Calculated properties

Hf6CuTe2 (P-62m, #189); r2SCAN meta-GGA; colour parameter L*: 76; a* value: 1; b* (CIELAB color): 1; C* (CIELAB color): 1
CsHgSbCl6 (P312, #149); r2SCAN+rVV10; calculated smallest direct band-gap energy Eg,dir: 2.96 eV; bandgap calculated with spin–orbit coupling (SOC): 2.76 eV
Sc4PdInAl2 (R-3m, #166); r2SCAN meta-GGA; unscreened Drude plasma energy: 3.23 eV; lowest principal unscreened plasma frequency: 3.11 eV; lowest plasmon energy ħω_pl: 13.33 eV; opaque-surface solar absorptance α_sol: 48 %; fraction of daylight transmitted by a 10-nm-thick film: 29 %; bandwidth of hyperbolic dispersion: 0.00 eV
Rh7Ga3 (C2/m, #12); r2SCAN meta-GGA; colour parameter L*: 84; a* value: -1; b* (CIELAB color): 1; C* (CIELAB color): 1